First-principles data

low-density non-crystalline InGaZnO4 (mass density 5.24 g/cm³), O atom (bonded to 2 In and 1 Ga; 3.06 Å from the defect) at interstitial H (charge +1; as a hydroxyl; nearest metals In at 2.6 Å, In at 2.6 Å, In at 2.9 Å, Ga at 3.1 Å and In at 3.1 Å) by HSE06 on r2SCAN geometries (remark: such values missed their lab check; a learned potential made the glass) => ¹⁷O quadrupole coupling constant (C_Q) 4.42 MHz